Crystal, System, Theory, Remark, Stable charge state q at E_F = E_V (GaN) [e], Stable charge q at the GaN conduction-band edge Fermi level position [e]
Ga_Si near the Si3N4/GaN polar-face interfaces, "depth 2.6 Å in a-Si3N4 from interface 1 with the Ga face (0001) of GaN, site with 4 N neighbours", r2SCAN, one site in one model; shallow levels aren't counted; the defect moves or rebonds away from this site, 0.00, -1